Calculated properties

InGa2Sn2 [I4/mmm] by r2SCAN → width of the hyperbolic region 0.00 eV, average interband dielectric loss factor ε″ over the 800–2500 nm band 57
intermetallic Ca3Au4Zn4 [Immm] by r2SCAN → width of the hyperbolic region 0.00 eV, average interband dielectric loss factor ε″ over the 800–2500 nm band 42
Sc3InCN [P-3m1] by r2SCAN → width of the hyperbolic region 0.00 eV, average interband dielectric loss factor ε″ over the 800–2500 nm band 20
La8As3Se4S [R-3m] by r2SCAN+rVV10 → width of the hyperbolic region 0.00 eV, average interband dielectric loss factor ε″ over the 800–2500 nm band 2.4